Calculated properties

Si-Si oxidation in the SiF3-SiH2SiH3 silicon cluster model by H2O2(aq) (3 additional explicit water molecules, 1 M etchant, stepwise oxidation) was studied in PBE0-D3(BJ)/SMD//B3LYP-D4 (remark: this method missed its lab check), where its overall free-energy barrier ΔG‡ (25 °C, largest climb from the reactants or any earlier minimum) equals 45.1 kJ mol⁻¹ and its log10(k_Eyring/s⁻¹) per bond at 25 °C with 1 mol/L etchant equals 4.9.
Within ωB97M-V/C-PCM//B3LYP-D4, NH3-mediated Ta–O bond scission in the Ta2O5 model cluster TaO(OH)2-OTaO(OH)2 in water (pathway with the entering group first bound to the metal, at 1 M etchant with 3 more explicit waters) (remark: this method missed its lab check; the metal has fewer neighbors than in many solids, so may react far more easily than its film; the metal may hold too few waters; ωB97M-V's barriers on metals are below measured ones; forms with a further bridge, which can be much lower, were left out) is found to have a largest free energy barrier at 25 °C measured from the reactants or any preceding on- or off-pathway minimum of 86.2 kJ mol⁻¹.
Within r2SCAN-D4/SMD//B3LYP-D4, the aqueous oxidation of the Si-Si bond of Si(SiH3)(OH)2-SiH3 (a cluster model of silicon) by HO2⁻ (2 further explicit waters, etchant at 1 mol/L, multistep oxidation) (remark: this method missed its lab check) is found to have an overall free-energy barrier ΔG‡ (25 °C, largest climb from the reactants or any earlier minimum) of 26.5 kJ mol⁻¹ and a log10(k_Eyring/s⁻¹) per bond at 25 °C with 1 mol/L etchant of 8.2.
Within ωB97M-V/SMD//B3LYP-D4, wet-chemical scission of the aluminum silicate model compound Al(OH)2(H2O)–OSi(OH)3 at its Al–O bond by aqueous H2O2 along a pathway that conserves the O–O bond (pathway with the entering group first bound to the metal, at 1 M etchant with 3 more explicit waters) (remark: this method missed its lab check; the metal has fewer neighbors than in many solids, so may react far more easily than its film; the metal may hold too few waters; ωB97M-V's barriers on metals are below measured ones; forms with a further bridge, which can be much lower, were left out) is found to have an overall free-energy barrier ΔG‡ (25 °C, largest climb from the reactants or any earlier minimum) of 47.7 kJ mol⁻¹ and a log10(k_Eyring/s⁻¹) per bond at 25 °C with 1 mol/L etchant of 4.4.
Within ωB97M-V/SMD//B3LYP-D4, the aqueous oxidation of the Ge-Si bond of Ge(OH)2-Si on an edge of a ten-atom cage cut from silicon and capped with H, as on a (100) face, with Si elsewhere (a cluster model of SiGe) by peracetic acid (microsolvated by 3 additional H2O, etchant at 1 M, multistep oxidative route, not the lowest identified) (remark: this method missed its lab check; probably too high, as this functional overestimates saddles with a long O-O bond; ωB97M-V's barriers for Ge and SiGe are far above those from measured etch rates) is found to have an overall free-energy barrier ΔG‡ (25 °C, largest climb from the reactants or any earlier minimum) of 92.8 kJ mol⁻¹.
the breaking of the germanium–germanium bond in GeH(OH)2-GeH3 (a molecular model of germanium) by the OH⁻ anion with the N(CH3)4⁺ cation in water (3 additional explicit water molecules, 1 M preassociated etchant, associative pathway) was studied in LC-ωPBE-D3(BJ)/SMD//B3LYP-D4 (remark: this method missed its lab check; ωB97M-V's barriers for Ge and SiGe are far above those from measured etch rates), where its overall free-energy barrier ΔG‡ (25 °C, largest climb from the reactants or any earlier minimum) equals 75.4 kJ mol⁻¹ and its per-bond log10 TST rate (rate in s⁻¹) for 1 M preassociated etchant at T = 25 °C equals -0.4.
the reaction of water with Si(SiH3)3-F (a cluster model for silicon previously etched with a halogen) that breaks the Si-F bond in aqueous solution (associative route in pure H₂O, 4 explicit waters in addition to the reactants) was studied in ωB97M-V/C-PCM//B3LYP-D4 (remark: this method missed its lab check), where its overall free-energy barrier ΔG‡ (25 °C, largest climb from the reactants or any earlier minimum) equals 89.4 kJ mol⁻¹ and its log₁₀(k_TST/s⁻¹) per bond (pure H₂O, 25 °C) equals -2.9.
the aqueous cleavage of the Si-N bond of Si(SiH3)2(NH2)-NHSiH3 (a cluster model of silicon-rich nitride) by water (helped by H3PO4) (1 M etchant, 3 more waters treated explicitly, associative channel) was studied in ωB97M-V/C-PCM//B3LYP-D4 (remark: this method missed its lab check; probably overstates the barrier, as another protonated group would leave first; ωB97M-V's Si-N barriers are far below those from measured etch rates), where its overall free-energy barrier ΔG‡ (25 °C, largest climb from the reactants or any earlier minimum) equals 36.1 kJ mol⁻¹ and its log10(k_Eyring/s⁻¹) per bond at 25 °C with 1 mol/L etchant equals 6.5.
the aqueous cleavage of the Si-N bond of Si(NH2)3-NH2 (a cluster model of silicon nitride) by OH⁻ (6 further explicit waters, etchant at 1 mol/L, associative path) was studied in PBE0-D3(BJ)/SMD//B3LYP-D4 (remark: this method missed its lab check; ωB97M-V's Si-N barriers are far below those from measured etch rates), where its overall free-energy barrier ΔG‡ (25 °C, largest climb from the reactants or any earlier minimum) equals 50.7 kJ mol⁻¹ and its log10(k_Eyring/s⁻¹) per bond at 25 °C with 1 mol/L etchant equals 3.9.
Within ωB97M-V/C-PCM//B3LYP-D4, the aqueous cleavage of the Al-Sb bond of Al(OH)2(H2O)-SbH2 (a cluster model of AlSb) by acid hydrolysis with H3O⁺ (3 further explicit waters, etchant at 1 mol/L, hydrolysis) (remark: this method missed its lab check; the metal has fewer neighbors than in many solids, so may react far more easily than its film; the metal may hold too few waters; ωB97M-V's barriers on metals are below measured ones) is found to have an overall free-energy barrier ΔG‡ (25 °C, largest climb from the reactants or any earlier minimum) of 29.1 kJ mol⁻¹ and a log10(k_Eyring/s⁻¹) per bond at 25 °C with 1 mol/L etchant of 7.7.
Within LC-ωPBE-D3(BJ)/SMD//B3LYP-D4, cleavage of the SiF2-Si back bond (the Si-Si bond) by aqueous F⁻ and NH4⁺ on an edge of a ten-atom Si cluster capped with H, representing a Si(100) face (associative route in 1 M pre-associated etchant with 3 extra explicit solvent waters, an alternative to the lowest-lying route located) (remark: this method missed its lab check; rough, as a constrained structure stands in for a saddle) is found to have an overall free-energy barrier ΔG‡ (25 °C, largest climb from the reactants or any earlier minimum) of 71.9 kJ mol⁻¹.
Ga–As bond oxidation in Ga(OH)2(H2O)-AsH2 (GaAs cluster model) by aqueous H2O2 (1 further explicit water, etchant at 1 mol/L, a third alternative to the lowest path found, one-step oxidation) was studied in LC-ωPBE-D3(BJ)/SMD//B3LYP-D4 (remark: this method missed its lab check; a closed shell was kept, though an open one is lower; the metal has fewer neighbors than in many solids, so may react far more easily than its film; the metal may hold too few waters; ωB97M-V's barriers on metals are below measured ones), where its overall free-energy barrier ΔG‡ (25 °C, largest climb from the reactants or any earlier minimum) equals 168.8 kJ mol⁻¹.
Si-O bond scission in SiF3-OTi(OH)3 (Ti silicate cluster model) by aqueous F⁻ (associative alternative to the lowest reaction path identified, at 1 M etchant with 3 more explicit waters) was studied in ωB97M-V/C-PCM//B3LYP-D4 (remark: this method missed its lab check; the metal has fewer neighbors than in many solids, so may react far more easily than its film; the metal may hold too few waters; forms with a further bridge, which can be much lower, were left out), where its overall free-energy barrier ΔG‡ (25 °C, largest climb from the reactants or any earlier minimum) equals 65.0 kJ mol⁻¹.
Within ωB97M-V/C-PCM//B3LYP-D4, F⁻ attack on the germanium model cluster Ge(GeH3)(OH)2-GeH3 with Ge–Ge bond rupture in aqueous solution (1 M etchant, 6 more waters treated explicitly, associative channel) (remark: this method missed its lab check; ωB97M-V's barriers for Ge and SiGe are far above those from measured etch rates) is found to have an overall free-energy barrier ΔG‡ (25 °C, largest climb from the reactants or any earlier minimum) of 98.1 kJ mol⁻¹ and a log10(k_Eyring/s⁻¹) per bond at 25 °C with 1 mol/L etchant of -4.4.
Within ωB97M-V/C-PCM//B3LYP-D4, Mo–O bond breaking mediated by two HF in the MoO3 model compound MoO2(OH)-OMoO2OH in water (3 additional H2O treated explicitly, pre-associated etchant at 1 mol dm⁻³, initial addition of the new group to the metal as an alternative to the lowest route found) (remark: this method missed its lab check; the metal has fewer neighbors than in many solids, so may react far more easily than its film; the metal may hold too few waters; ωB97M-V's barriers on metals are below measured ones; forms with a further bridge, which can be much lower, were left out) is found to have an overall free-energy barrier ΔG‡ (25 °C, largest climb from the reactants or any earlier minimum) of 36.5 kJ mol⁻¹.
Within DLPNO-CCSD(T)/CBS//B3LYP-D4 plus ωB97M-V/SMD solvation, Si-H bond oxidation of SiH3-H by H2O2/HF in water (alternative pathway (not the lowest found), stepwise oxidation, +3 explicit H2O, 1 M etchant preassociated) (remark: this method missed its lab check) is found to have an overall free-energy barrier ΔG‡ (25 °C, largest climb from the reactants or any earlier minimum) of 142.2 kJ mol⁻¹.